| Compound | Symmetry | Case | Functional | Remark | Result |
|---|---|---|---|---|---|
| rhombohedral MgGeN2 | R-3m, No. 166 | +1% strain along the [11-20] axis, no transverse cell relaxation | DFT (PBEsol) | - | elastic strain energy 1.229 meV/atom; axial stress under uniaxial loading (tensile positive) 4.366 GPa |
| moganite (SiO2) | - | +1.5% (010) biaxial strain | r2SCAN meta-GGA | - | elastic strain energy 1.565 meV/atom; average in-plane stress (tensile positive) 1.285 GPa |
| tetragonal AgInSe2 | - | under uniaxial strain of -3% in the [110] direction | r2SCAN meta-GGA | - | elastic strain energy 3.177 meV/atom; axial stress under uniaxial loading (tensile positive) -1.190 GPa |
| dolomite-type SrMgC2O6 | - | -2% (0001) biaxial strain | r2SCAN meta-GGA | - | elastic strain energy 5.655 meV/atom; average in-plane stress (tensile positive) -3.952 GPa |
| trigonal Mg5ZnO6 | P-3m1, No. 164 | (0001) plane strained biaxially by +2.25%, remaining dimensions unchanged | DFT (PBEsol) | - | elastic strain energy 11.22 meV/atom; average in-plane stress (tensile positive) 8.488 GPa |
| monoclinic Cs2Cd2SnTe4 | C2/m, No. 12 | -3% strain along the [100] axis, no transverse cell relaxation | DFT (PBEsol) | - | elastic strain energy 4.529 meV/atom; axial stress under uniaxial loading (tensile positive) -1.355 GPa |
| cubic ScCu4In | F-43m, No. 216 | under uniaxial strain of +1.6% in the [001] direction | PET-OMat-S (machine-learned potential) | - | elastic strain energy 1.297 meV/atom; axial stress under uniaxial loading (tensile positive) 1.730 GPa |
| orthorhombic CaMg2CdO4 | Cmmm, No. 65 | -1.5% (001) biaxial strain | PET-OMat-S (machine-learned potential) | - | elastic strain energy 4.419 meV/atom; average in-plane stress (tensile positive) -3.939 GPa |
| chalcopyrite ZnGeN2 | - | -0.5% (001) biaxial strain | N12 | - | elastic strain energy 0.474 meV/atom; average in-plane stress (tensile positive) -1.215 GPa |
| tetragonal ScAlN2 | P-4m2, No. 115 | (110) plane strained biaxially by +2%, remaining dimensions unchanged | r2SCAN meta-GGA | - | elastic strain energy 10.70 meV/atom; average in-plane stress (tensile positive) 6.931 GPa |
| ZnSnSb2 | I-42d | +1.5% biaxial strain in the (110) plane | r2SCAN meta-GGA | - | elastic strain energy 4.240 meV/atom; average in-plane stress (tensile positive) 1.376 GPa |
| tetragonal HfZr2TiO8 | I-42m, No. 121 | -1% (001) biaxial strain | r2SCAN+D3(BJ) | - | elastic strain energy 3.700 meV/atom; average in-plane stress (tensile positive) -5.495 GPa |
| rhombohedral GeSi3 | R3m, No. 160 | +1.6% (0001) biaxial strain | DFT-LDA | - | elastic strain energy 6.614 meV/atom; average in-plane stress (tensile positive) 3.135 GPa |
| orthorhombic SiSn | Pmma, No. 51 | +2.4% (001) biaxial strain | vdW-DF-C09 | - | elastic strain energy 7.446 meV/atom; average in-plane stress (tensile positive) 1.910 GPa |
| monoclinic VNi | P21/m, No. 11 | +1.6% strain along the [010] axis, no transverse cell relaxation | SevenNet-l3i5 (machine-learned potential) | - | elastic strain energy 2.599 meV/atom; axial stress under uniaxial loading (tensile positive) 4.342 GPa |
| tetragonal Mg2SeTe | I-42d, No. 122 | -2.4% (001) biaxial strain | r2SCAN meta-GGA | - | elastic strain energy 4.852 meV/atom; average in-plane stress (tensile positive) -1.118 GPa |
| monoclinic KNa2PO3S | Cm, No. 8 | (001) plane strained biaxially by -1.5%, remaining dimensions unchanged | DFT (PBEsol) | - | elastic strain energy 1.674 meV/atom; average in-plane stress (tensile positive) -1.132 GPa |
| BeZnS2 | P-4m2 | -1.5% biaxial strain in the (001) plane | PET-OMat-S (machine-learned potential) | - | elastic strain energy 2.963 meV/atom; average in-plane stress (tensile positive) -1.867 GPa |
| layered LiNbO2 | - | under uniaxial strain of +2% in the [11-20] direction | DFT (PBEsol) | - | elastic strain energy 4.379 meV/atom; axial stress under uniaxial loading (tensile positive) 7.736 GPa |
| wurtzite-derived Zn2PN3 | - | under uniaxial strain of -1% in the [100] direction | r2SCAN meta-GGA | - | elastic strain energy 0.942 meV/atom; axial stress under uniaxial loading (tensile positive) -2.885 GPa |
| Pd2In3 | P-3m1 | -2.4% biaxial strain in the (0001) plane | optB86b-vdW | doubtful: the k-mesh, or the interpolation on it, may be too coarse | elastic strain energy 12.56 meV/atom; average in-plane stress (tensile positive) -4.372 GPa |
| orthorhombic ScInZnSe3 | Cmcm, No. 63 | (010) plane strained biaxially by +2%, remaining dimensions unchanged | r2SCAN+rVV10 | - | elastic strain energy 6.163 meV/atom; average in-plane stress (tensile positive) 1.963 GPa |
| rhombohedral ThOsH6 | R-3m, No. 166 | +1% (10-10) biaxial strain | MS-B86bl | - | elastic strain energy 0.943 meV/atom; average in-plane stress (tensile positive) 2.009 GPa |
| orthorhombic LaSe2 | Immm, No. 71 | +1.5% (010) biaxial strain | r2SCAN meta-GGA | - | elastic strain energy 3.461 meV/atom; average in-plane stress (tensile positive) 1.213 GPa |
| full-Heusler ZrRu2Sn | - | +1% (001) biaxial strain | HISS | - | elastic strain energy 4.615 meV/atom; average in-plane stress (tensile positive) 4.476 GPa |
| Na2LiTlI4 | Cmmm | -1% biaxial strain in the (010) plane | r2SCAN meta-GGA | - | elastic strain energy 0.854 meV/atom; average in-plane stress (tensile positive) -0.407 GPa |
| MnNi7 | Fm-3m | -0.75% biaxial strain in the (001) plane | MACE-MPA-0 (machine-learned potential) | - | elastic strain energy 1.057 meV/atom; average in-plane stress (tensile positive) -2.061 GPa |
| monoclinic GaAl5P5As | Cm, No. 8 | +2% (001) biaxial strain | r2SCAN+D3(BJ) | - | elastic strain energy 9.657 meV/atom; average in-plane stress (tensile positive) 3.672 GPa |
| chalcopyrite CdSiAs2 | - | +1.5% shear, axes [110] and [001] | DFT (PBEsol) | - | elastic strain energy 0.732 meV/atom; shear component of the stress tensor 0.661 GPa |
| tetragonal ZnCN2 | I-42d, No. 122 | -1.5% strain along the [110] axis, no transverse cell relaxation | r2SCAN meta-GGA | - | elastic strain energy 0.860 meV/atom; axial stress under uniaxial loading (tensile positive) -1.411 GPa |
| tetragonal GaAl2N3 | P4/nmm, No. 129 | -2.4% (110) biaxial strain | PET-OMat-S+D3(BJ) (machine-learned potential) | - | elastic strain energy 15.22 meV/atom; average in-plane stress (tensile positive) -12.49 GPa |
| tetragonal Cu2Bi2O2SSe | P4mm, No. 99 | under uniaxial strain of +1.2% in the [001] direction | PBEsol+D3(BJ) | - | elastic strain energy 0.450 meV/atom; axial stress under uniaxial loading (tensile positive) 0.855 GPa |